Calculated properties

Crystal	System	Method	Remark	Result
bare MgO(100) modified by 2:1 Cl-for-O replacement (5.7/nm²)	recoil ejection of MgCl from the surface, MgCl kicked as a unit along the outward surface normal, shared ligands included, bound by 5 Mg-Cl and 1 Cl-Mg bonds, Mg 1.42 Å below the topmost atom, 1.41 nm² supercell, T = 0 K	HSE06 on r²SCAN geometries	not checked against measurements	unrelaxed removal energy of neutral MgCl (all atoms fixed) 7.68 eV
SiH2I adsorbed on the Ni/Si-terminated (111) surface of NiSi precovered with 1.9 dmap per nm²	1.54 nm² cell, dmap: 1-dimethylamino-2-propoxide	RPBE//rev-vdW-DF2	the same calculation in rev-vdW-DF2 missed its lab check on clean surfaces; the layer has a lower arrangement that the search missed; the clean surface's cell may differ in width	E_ads − E_ads(clean surface), positive if weaker -0.37 eV
the reaction CO* → C* + O* on Rh(211) precovered with 9.4 CO per nm²	1.07 nm² cell	optB88-vdW//rev-vdW-DF2	not checked against measurements	reaction energy with each species adsorbed separately 1.16 eV
loss of one H atom from adsorbed CH3C(CH2)CH3 to the Al/Ru-terminated RuAl(110) surface, leaving CH3C(CH)CH3* and H*	-	harmonic transition-state theory on rev-vdW-DF2	this method missed its lab check on barriers	log10(k_1/s⁻¹), forward step, T = 200 °C 10.9; log10(k_1/s⁻¹), forward step, T = 300 °C 11.3; log10(k_1/s⁻¹), forward step, T = 400 °C 11.6; log₁₀(k_−1/s⁻¹), reverse step, per site with θ = 1 for each reacting adsorbate, T = 300 °C 9.2; log₁₀ of the surface reaction probability per collision from the gas phase at 300 °C 0.0